Calculations on n-type carriers in tantalum oxide (Ta₂O₅) [Pbam] with HSE06 + SOC yield a thermoelectric power at 600 K and a carrier density of 1e+18 cm⁻³ of -612 μV/K, a thermoelectric power at 600 K and a carrier density of 1e+19 cm⁻³ of -415 μV/K, a thermoelectric power at 600 K and a carrier density of 1e+20 cm⁻³ of -228 μV/K and a thermoelectric power at 600 K and a carrier density of 1e+21 cm⁻³ of -93 μV/K.